crystal	case	theory	remark	result
monoclinic (P21/c) ZrO2 with Mg on 3.12% of the cation sites and compensating vacancies on 1.56% of the O sites	clamped to the polar phase's (111) plane at +1% biaxial strain, in its own lowest orientation, one quasi-random Zr31MgO63 cell	r²SCAN+rVV10	the monoclinic phase is strongly distorted	effective coordination number of Mg 4.8; d_mean(Mg), bond length 2.034 Å; effective coordination number of Zr 6.6; d_mean(Zr), bond length 2.134 Å; effective coordination number of O 3.3; d_mean(O), bond length 2.128 Å
monoclinic P21/c HfO2 with 3.12% cation-site Mg doping and 1.56% of O sites vacant for charge compensation	coherent with the (111) plane of the polar phase at -3% biaxial strain, in its own most stable orientation, one SQS supercell (Hf31MgO63)	r²SCAN+rVV10	the monoclinic phase is strongly distorted	effective coordination number of Mg 5.4; d_mean(Mg), bond length 2.072 Å; effective coordination number of Hf 6.4; d_mean(Hf), bond length 2.104 Å; effective coordination number of O 3.3; d_mean(O), bond length 2.107 Å